Mo2Co (space group I4/mcm); PBEsol; computed band gap 0.00 eV
InGaSTe (space group Pmn2_1), (1 0 0)-oriented surface, d_slab = 6.1 Å; HSE06@PBE (remark: doubtful); computed band gap 0.81 eV
MgCdZn2S4 (space group P3m1); GLLB-SC; computed band gap 3.17 eV
Cd2SSe (space group R-3m), (11-20)-oriented surface, d_slab = 4.0 Å; PBE; computed band gap 1.07 eV
lautite (CuAsS) (space group Pnma), (001) surface, 10.9 Å film; r2SCAN; computed band gap 0.00 eV
Al6P2As3Sb (space group Cm), (0 1 0)-oriented surface, d_slab = 6.1 Å; HSE06@PBE; computed band gap 1.55 eV
H4MnO2BrCl (space group Cm); PBEsol (remark: not the ground state); computed band gap 1.52 eV
BiSbSeTe2 (space group C2/m), ultrathin sheet, N = 3 layers; HSE06@PBE; computed band gap 0.52 eV
BaPd2NSb (space group P4mm); LAK; computed band gap 0.00 eV
ZnSe (zinc(II) selenide), (11-20)-oriented slab, roughly 8 angstroms thick; PBE+D3(BJ); computed band gap 2.12 eV
chalcopyrite copper indium diselenide (space group I-42d); PBE+D4; computed band gap 0.00 eV; vs measured: band gap = 1.05 eV (chalcopyrite)
V2AlC MAX phase (space group P63/mmc), (10-10) surface, 10.1 Å film; r2SCAN; computed band gap 0.00 eV; vs measured: bulk V2AlC (MAX phase, P63/mmc): band gap = 0 eV (a metal, no gap)
HfPbSi4N8 (space group P1); r2SCAN; computed band gap 1.17 eV
NaLi2C3 (space group Imm2); r2SCAN; computed band gap 3.74 eV
Ta3V (space group Fm-3m); PBE; computed band gap 0.00 eV
YScIn2N4 (space group Pmm2); HSE06; computed band gap 2.57 eV